DFT results

C16Ca5Mg3 in Fmmm, #69
functional: hybrid DFT (HSE06)
mean bond length at the Ca site for 2-fold coordination: 2.497 Å

C16Ca7Mg in Fmmm, #69
functional: hybrid DFT (HSE06)
mean bond length at the Ca site for 2-fold coordination: 2.500 Å